## aqueous cleavage of the Si-O bond of Si(CH3)-O at a corner of the cage Si4O6, whose other corners bear H (a cluster model of a low-k organosilicate) by HF, 3 further explicit waters, etchant at 1 mol/L, associative path
ωB97M-V/SMD//B3LYP-D4 results
remark: this method missed its lab check; the change with temperature is unreliable
effective activation Gibbs energy at 80 °C (maximum rise above the lowest preceding minimum, reactants included): 68.7 kJ/mol
log10 of the pseudo-first-order Eyring rate constant per bond in s⁻¹ at 80 °C and 1 mol/L etchant: 2.7

## N_O in amorphous In-Ga-Zn-O (In:Ga:Zn = 1:3:2), charge +1, as N bonded to an O, with O bonded to Ga at 1.96 Å, In at 2.19 Å, and N bonded to Ga at 1.92 Å, Ga at 1.93 Å, Zn at 1.95 Å
r2SCAN results
remark: a learned potential made the glass
d_O-N: 1.498 Å
highest defect-mode frequency in the harmonic, fixed-host approximation: 838 cm-1
atoms-in-molecules (AIM) charge on that oxygen atom: -0.90 e
atoms-in-molecules (AIM) charge on that nitrogen atom: -0.94 e

## the reaction Ru(C6H6)(chd)* → Ru(chd)* + C6H6* on Ru(0001) precovered with 5.0 O per nm², 1.59 nm² cell, chd: 1,3-cyclohexadiene
harmonic transition-state theory on r2SCAN+rVV10//rev-vdW-DF2 results
remark: the same calculation in rev-vdW-DF2 missed its lab check on clean surfaces' barriers; DFT didn't follow the whole path; the saddle is mainly another motion than the bond's breaking; may be too fast, as any rise to the separated fragments isn't counted
log10 kf(200 °C) in s⁻¹: 0.0
log10 kf(300 °C) in s⁻¹: 2.1
log10 kf(400 °C) in s⁻¹: 3.6

## the aqueous cleavage of the Ge-Si bond of Ge(OH)2F-SiH3 (a cluster model of SiGe) by F⁻, 3 further explicit waters, etchant at 1 mol/L, associative path
ωB97M-V/SMD//B3LYP-D4 results
remark: this method missed its lab check; B3LYP-D4 and ωB97M-V disagree, so the saddle may be misplaced; ωB97M-V's barriers for Ge and SiGe are far above those from measured etch rates
effective activation Gibbs energy at 25 °C (maximum rise above the lowest preceding minimum, reactants included): 155.6 kJ/mol
log10 of the pseudo-first-order Eyring rate constant per bond in s⁻¹ at 25 °C and 1 mol/L etchant: -14.5
log10 of the bimolecular Eyring rate constant per bond (L mol⁻¹ s⁻¹, 25 °C, dilute limit): -14.5

## freestanding anatase (I41/amd) TiO2 (100) slab with 8 cation layers, 2×1 cell, with 4 × (O replaced by NH) on each face per 72 Å² cell
one-shot HSE06 on r2SCAN+rVV10 orbitals and geometries results
remark: not checked against measurements; these methods wrongly put other TiO2 phases below rutile
energy relative to the bulk rutile (P42/mnm) phase and free NH3 and H2O at 0 K: 324.8 meV per cation
parent-crystal energy referenced to the bulk P42/mnm rutile phase: -90.5 meV per cation

## electron-induced loss of a singly charged fluorine cation from gas-phase SiHFCl leaving neutral SiHCl and 2 free electrons
CCSD(T)//ωB97X-D3(BJ) results
remark: not checked against measurements
thermodynamic threshold energy at 0 K: 22.43 eV

## amorphous HfO2 surface with OH at an areal density of 6.7 nm⁻², surface Hf atom (bonded to 6 O, and to Cl of the adsorbate; 3.3 Å below the adsorbate-free surface's top heavy atom) beside intact adsorbed AlCl3, coverage 0.84 per nm²
HSE06 ΔSCF on r2SCAN+rVV10 geometries results
remark: its lab check passed, but had no case like this; one small patch, and a learned potential made the glass; its calibration, in a metal, may not carry over; a bond of the surface opens; less sure for a transition metal in a compound
Hf 4f7/2 XPS peak position on a binding-energy scale zeroed at the adsorbate-free surface's vacuum level and calibrated with one measured line: 20.85 eV

## Si(100)-(2×1):H,NH2 with one of each on every dimer and all NH2 along the same edge of the row, Cl atom (bonded to Zr; one of 4 alike) of intact adsorbed ZrCl4, coverage 0.85 per nm²
HSE06 ΔSCF on r2SCAN+rVV10 geometries results
remark: not checked against measurements
Cl 2p3/2 core-level shift (CLS) from the line of Cl bound to Zr in gas-phase ZrCl4: -3.35 eV

## B-doped wurtzite AlN with B on 16.7% of cation sites, (0001) film at -1% biaxial strain, one quasi-random Al40B8N48 cell
PBEsol results
remark: not checked against measurements
a-axis lattice parameter: 2.995 Å
c: 4.878 Å

## gas-phase ion-pair formation e⁻ + WOCl4(OMe2) → WCl4(OMe2)⁺ + O⁻ + e⁻
PBE0-D3(BJ)//ωB97X-D3(BJ) results
remark: not checked against measurements
thermodynamic threshold energy at 0 K: 11.83 eV

## amorphous oxide of Ga and Zn in the atomic ratio 1:2, Zn atom (neighbours O at 1.95, 2.01, 2.06, 2.09 and 2.30 Å; nearest metal Zn at 2.81 Å; 7.2 Å from the defect) at an O vacancy holding one H (charge 0; as H on metal; the missing O was bonded to 4 Zn; nearest metals Zn at 1.7 Å, Zn at 2.0 Å, Zn at 2.3 Å, Zn at 2.7 Å and Zn at 3.2 Å)
LAK on r2SCAN geometries results
remark: not checked against measurements; a learned potential made the glass; it may ionize in a larger cell; the isotropic part lacks core polarization; this form is never the stable one in HSE06
A_iso(⁶⁷Zn): 13.4 MHz
smallest-magnitude principal component of the zinc-67 hyperfine interaction: 12.8 MHz
intermediate-magnitude ⁶⁷Zn A-tensor principal component: 13.0 MHz
principal ⁶⁷Zn HFCC (largest in magnitude): 14.5 MHz

## amorphous indium gallium zinc oxide with an atomic ratio of In:Ga:Zn = 1:2:1, Ga atom (bonded to 5 O; 3.87 Å from the defect) at an O vacancy (charge +2; the missing O was bonded to 1 In and 2 Ga; nearest metals In at 1.8 Å, Ga at 1.9 Å, Ga at 2.2 Å, Ga at 3.5 Å and Zn at 3.7 Å)
r2SCAN results
remark: not checked against measurements; a learned potential made the glass; includes a lasting rearrangement of the glass; without the cell's charged background, about 0.2 eV higher per unit of positive charge; with the core hole its sign may differ
Ga 1s binding energy shift in the initial-state approximation, relative to the Ga mean in the pristine film: -0.21 eV
initial-state Ga 1s core-level binding energy shift relative to the same atom in the defect-free structure: 0.08 eV